Computed values

GeSb2Se2Te2 (R3m), neutral Sb interstitial, 28-atom cell, from the pure elements / vdW-DF-cx (remark: doubtful: it includes the strain energy of another functional's geometry) / energy of formation 1.32 eV
WTi<sub>5</sub>C<sub>6</sub> (C2/m, #12) / DFT (PBE) / N(E) within ~0.4 eV of E<sub>F</sub> 0.267 states/eV per atom
C15 NbCr<sub>2</sub> (Fd-3m, #227), neutral Nb monovacancy (V<sub>Nb</sub>), in the niobium-rich limit, using a cell of 24 atoms / DFT (PBE) / energy of formation 4.17 eV
germanium(100) (I4/mmm, #139), H-capped slab of thickness 10.3 Å / DFT (LDA) / CBM depth below vacuum 3.99 eV
Sc<sub>2</sub>AlGaO<sub>6</sub> (R3, #146) / PBEsol0 (remark: doubtful: it includes the strain energy of another functional's geometry) / mixing enthalpy with respect to R3c ScAlO<sub>3</sub> and R3c ScGaO<sub>3</sub> 4.243 meV per atom
Ni<sub>2</sub>Cu<sub>3</sub>(001) (C2/m, #12), 7.9 Å thin film / DFT (PBEsol) / surface energy σ 2.71 J/m²
wurtzite copper monochloride(10-10), 9.7 Å thin film / DFT (PBEsol) / surface energy σ -0.09 J/m²
AuCuSn8 (C222), (010) surface, 12.2 Å film / SevenNet-l3i5 (machine-learned potential) / surface energy σ 0.21 J/m²
BeGeAs2 (R3m), Ga substituting for Be, 1 in 7 / PET-MAD-S 1.6 (machine-learned potential) / substitution energy E<sub>sub</sub> -0.15 eV
CdHgS<sub>2</sub> (Pmn2<sub>1</sub>, #31) / DFT (PBEsol) / unit-cell parameter a 4.148 Å / b-axis lattice constant 7.166 Å / c-axis length 6.756 Å / density 6.236 g/cc / mean nearest-neighbour distance 2.527 Å / shortest interatomic distance 2.519 Å
TiNbO<sub>4</sub>(100) (Cmmm, #65), 13.2 Å thin film / MACE-MPA-0 (machine-learned potential) / surface energy σ 0.52 J/m²
Co<sub>2</sub>CuAuIn<sub>3</sub>Al<sub>3</sub> (Pm, #6) / PET-OMat-S (machine-learned potential) / formation energy -0.15 eV per atom
Sc<sub>3</sub>AlN<sub>4</sub> (R-3m, #166) / DFT (PBE) / unit-cell parameter a 3.129 Å / c-axis length 30.49 Å / density 4.199 g/cc / mean nearest-neighbour distance 2.196 Å / mean separation ⟨d⟩ between aluminum and its 6 closest neighbors 2.131 Å
Y<sub>2</sub>BiO<sub>2</sub>(101) (I4/mmm, #139), 11.1 Å thin film / DFT (r2SCAN) / WF 2.17 eV
NaCuAs (P6<sub>3</sub>/mmc, #194), neutral As monovacancy (V<sub>As</sub>), 24 atoms per supercell / DFT (LDA) (remark: doubtful) / N(E) within ~0.4 eV of E<sub>F</sub> 0.398 states/eV per atom
W2GeSi3 (Cmmm), neutral W vacancy (next to 10 Si), 24-atom cell, from the pure elements / PET-MAD-S 1.6 (machine-learned potential) / energy of formation 3.77 eV